{"compound": "Tm2H4S", "space_group": "R-3m, No. 166", "method": "HSE06", "remark": "4f levels left out", "calculated band gap [eV]": 1.79}
{"compound": "Sr3Ga4O9", "space_group": "P-1, No. 2", "method": "r2SCAN", "elastic constant (C44) [GPa]": 36.1, "elastic constant (C55) [GPa]": 32.2, "elastic constant (C66) [GPa]": 26.3, "elastic constant (C14) [GPa]": -5.3, "elastic constant (C15) [GPa]": -0.8, "elastic constant (C16) [GPa]": 11.2}
{"compound": "ZnFeSi2O6", "space_group": "C2/c, No. 15", "method": "r²SCAN+U", "hole mass (along c) [m_e]": 22}
{"compound": "TiTaN2", "space_group": "P4/mmm, No. 123", "method": "r2SCAN", "bulk modulus [GPa]": 328}
{"compound": "Ta2Au", "space_group": "I4/mmm", "method": "r2SCAN", "reflectance (450 nm) [%]": 59, "reflectance (550 nm) [%]": 55, "reflectance (633 nm) [%]": 57, "reflectance (650 nm) [%]": 58}
{"compound": "CePt3", "space_group": "Pm-3m, No. 221", "method": "r2SCAN", "interband ε2 (3 eV)": 28, "interband ε2 (5 eV)": 12}
{"compound": "CsZnAlF6", "space_group": "Imma, No. 74", "method": "r2SCAN", "mean Bader charge (Cs) [e]": 0.95, "mean Bader charge (Zn) [e]": 1.54, "mean Bader charge (Al) [e]": 2.64, "mean Bader charge (F) [e]": -0.85}
{"compound": "La6Ge2PN", "space_group": "P2_1/c, No. 14", "method": "r²SCAN+rVV10", "field gradient Vzz (Ge) [×10²¹ V/m²]": -4.20, "field gradient's asymmetry (Ge)": 0.96, "quadrupole coupling size (Ge) [MHz]": 19.9, "highest NQR line (Ge) [MHz]": 3.05, "field gradient Vzz (P) [×10²¹ V/m²]": -0.94, "field gradient's asymmetry (P)": 0.42}